Simulation summary

When Pd_Al in w-AlN (charge +1, spin 1, about C3v symmetry, nucleus: Al with 4 N at 1.87 to 1.91 Å, 3.02 Å from the atom with the most spin, mean of 3 alike) is calculated with HSE06 (remark: the isotropic part lacks core polarization), the smallest-magnitude principal component of A(²⁷Al) is -4.39 MHz, the ²⁷Al principal hyperfine constant Aii (middle in magnitude) is -5.18 MHz and the largest-magnitude principal component of A(²⁷Al) is -5.52 MHz.